First-principles data

We ran r²SCAN+rVV10 on an In2Se3-oct/InSe heterobilayer and found that its E<sub>b</sub> is 12.0 meV Å⁻², its interface spacing is 3.52 Å and its interfacial dipole step ΔV is 0.123 eV.

We ran r²SCAN+rVV10 on a HfSe<sub>2</sub>/MoSeTe heterobilayer (remark: unreliable, as it has next to no gap) and found that its E<sub>b</sub> is 15.7 meV Å⁻², its interface spacing is 3.68 Å and its interfacial dipole step ΔV is 0.134 eV.

We ran r²SCAN+rVV10 on SiH on BiBrTe and found that its E<sub>b</sub> is 7.69 meV Å⁻², its interface spacing is 2.88 Å and its interfacial dipole step ΔV is -0.0176 eV.

When HfSeS on PtTeSe is calculated with r²SCAN+rVV10, the E<sub>b</sub> is 14.3 meV Å⁻², the interface spacing is 3.34 Å and the interfacial dipole step ΔV is -0.0210 eV.

We ran r²SCAN+rVV10 on a HfS<sub>2</sub>/ZrSe<sub>2</sub> heterobilayer and found that its E<sub>b</sub> is 13.7 meV Å⁻², its interface spacing is 3.36 Å and its interfacial dipole step ΔV is -0.00119 eV.

We ran r²SCAN+rVV10 on a Mo<sub>0.5</sub>W<sub>0.5</sub>S<sub>2</sub>/WSeS heterobilayer and found that its E<sub>b</sub> is 17.7 meV Å⁻², its interface spacing is 3.38 Å and its interfacial dipole step ΔV is 0.0165 eV.

We ran r²SCAN+rVV10 on a PtO<sub>2</sub>/CdI<sub>2</sub> heterobilayer and found that its E<sub>b</sub> is 13.0 meV Å⁻², its interface spacing is 3.17 Å and its interfacial dipole step ΔV is 0.179 eV.

When a PtO<sub>2</sub>/PtSe<sub>2</sub> heterobilayer is calculated with r²SCAN+rVV10, the E<sub>b</sub> is 16.8 meV Å⁻², the interface spacing is 2.99 Å and the interfacial dipole step ΔV is 0.261 eV.

When PdSe2 on MoSSe is calculated with r²SCAN+rVV10, the E<sub>b</sub> is 16.1 meV Å⁻², the interface spacing is 3.37 Å and the interfacial dipole step ΔV is 0.0322 eV.

We ran r²SCAN+rVV10 on a CdI<sub>2</sub>/HfSSe heterobilayer and found that its E<sub>b</sub> is 11.4 meV Å⁻², its interface spacing is 3.63 Å and its interfacial dipole step ΔV is -0.0963 eV.

We ran r²SCAN+rVV10 on a WSSe/MoS<sub>2</sub> heterobilayer and found that its E<sub>b</sub> is 17.9 meV Å⁻², its interface spacing is 3.50 Å and its interfacial dipole step ΔV is -0.0769 eV.

We ran r²SCAN+rVV10 on a Bi<sub>2</sub>Te<sub>3</sub>/antimonene heterobilayer (remark: unreliable, as it has next to no gap) and found that its E<sub>b</sub> is 13.4 meV Å⁻², its interface spacing is 3.58 Å and its interfacial dipole step ΔV is 0.0424 eV.

We ran r²SCAN+rVV10 on a ZrSeS/WSSe heterobilayer and found that its E<sub>b</sub> is 15.6 meV Å⁻², its interface spacing is 3.48 Å and its interfacial dipole step ΔV is 0.0888 eV.

When a WTeS/MoSeS heterobilayer is calculated with r²SCAN+rVV10, the E<sub>b</sub> is 17.7 meV Å⁻², the interface spacing is 3.34 Å and the interfacial dipole step ΔV is -0.0213 eV.

We ran r²SCAN+rVV10 on a CdI<sub>2</sub>/PtTeSe heterobilayer and found that its E<sub>b</sub> is 11.5 meV Å⁻², its interface spacing is 3.63 Å and its interfacial dipole step ΔV is -0.161 eV.

When BiTeI on GaS is calculated with r²SCAN+rVV10, the E<sub>b</sub> is 11.2 meV Å⁻², the interface spacing is 3.61 Å and the interfacial dipole step ΔV is 0.0146 eV.